Simulation summary

cubic indium niobium fluoride (InNbF₆) in #225 was studied in GGA-PBEsol, where its B0 equals 16 GPa. Within PET-OMat-S (machine-learned potential), LiScSSe in P3m1 is found to have a B0 of 48 GPa. monoclinic Eu₆STe₅ in #12 was studied in MACE-MPA-0 (machine-learned potential), where its B0 equals 40 GPa. Within GGA-PBEsol, cubic copper indium carbide (Cu₃InC) in #221 is found to have a B0 of 144 GPa. Within PET-OMAD-S (machine-learned potential), tetragonal ordered Ta₂.₅Nb₀.₅Ru in #139 is found to have a B0 of 211 GPa. Within GGA-PBEsol, monoclinic Ba₄RhAsBr₂ in #10 is found to have a B0 of 30 GPa. Within GGA-PBEsol, NbPtCuAl in F-43m is found to have a B0 of 195 GPa. tetragonal ordered MgS₀.₂Te₀.₈ in #119 was studied in GGA-PBEsol, where its B0 equals 39 GPa. Within GGA-PBEsol, Cs2CdSnCl6 in Fm-3m is found to have a B0 of 31 GPa. orthorhombic iron cobalt boride (FeCoB₂) in #44 was studied in MACE-MPA-0 (machine-learned potential), where its B0 equals 211 GPa. CaPdGa2Sn in I4mm was studied in GGA-PBEsol, where its B0 equals 69 GPa. monoclinic CsRbNa₂BrCl₃ in #8 was studied in GGA-PBEsol, where its B0 equals 17 GPa. Within PET-OMAD-S (machine-learned potential), half-Heusler ZrIrAs in #216 is found to have a B0 of 151 GPa. Within PET-MAD-S 1.6 (machine-learned potential), trigonal GaAl₂BAs₄ in #156 is found to have a B0 of 78 GPa. monoclinic AgHg₂InSe₃S in #8 was studied in PET-OMat-S (machine-learned potential), where its B0 equals 41 GPa. Within B3LYP, monoclinic strontium calcium tin oxide (SrCaSn₃O₈) in #8 is found to have a B0 of 110 GPa. Within PET-OMAD-S (machine-learned potential), orthorhombic sodium platinum phosphide (Na₂PtP₂) in #63 is found to have a B0 of 29 GPa. Within PET-OMAD-S (machine-learned potential), tetragonal BaAu₂Sn₂ intermetallic in #139 is found to have a B0 of 63 GPa. Within PET-OMat-S (machine-learned potential), monoclinic TiRhAu intermetallic in #15 is found to have a B0 of 172 GPa. Within PET-OMat-S (machine-learned potential), Ca2AgPtIn4 in Amm2 is found to have a B0 of 55 GPa. triclinic RbCdBiBr₃Cl₃ in #1 was studied in r²SCAN, where its B0 equals 13 GPa. Within GGA-PBEsol, orthorhombic radium copper chloride (RaCu₂Cl₆) in #71 is found to have a B0 of 37 GPa. Within HSE, orthorhombic chromium indium boride (Cr₂InB₂) in #65 is found to have a B0 of 209 GPa. tetragonal Ti₄TaAg₃ intermetallic in #123 was studied in GGA-PBEsol, where its B0 equals 132 GPa.